{"compound": "SiC", "space_group": "F-43m, No. 216", "system": "interstitial F at the Si core of the 90° Shockley partial, Burgers vector 1/6⟨112⟩, line along ⟨110⟩, glide plane (111), core structure: glide set, with the double-period reconstruction, one defect per 12.3 Å of line", "method": "r2SCAN meta-GGA", "remark": "this method missed its lab check in Si", "defect–dislocation binding energy at E_F = E_V + 0.52 eV, positive for attraction [eV]": 4.25, "defect–dislocation binding energy at E_F = E_V + 1.72 eV, positive for attraction [eV]": 2.36}
{"compound": "Si", "space_group": "Fd-3m, No. 227", "system": "Au on Si's site at the Frank partial of vacancy type, Burgers vector 1/3⟨111⟩, line along ⟨110⟩, fault plane (111), core structure: 5/7 ring, with every atom fourfold, one defect per 15.4 Å of line", "method": "HSE06 on r²SCAN geometries", "remark": "the same calculation in r2SCAN missed its lab check", "binding energy to the dislocation (positive = attractive) for a mid-gap Fermi level, charge state -1 at the core and 0 in the bulk [eV]": 2.35, "binding energy to the dislocation in charge state 0 (positive = attractive) [eV]": 2.13, "binding energy to the dislocation in charge state -1 (positive = attractive) [eV]": 2.45}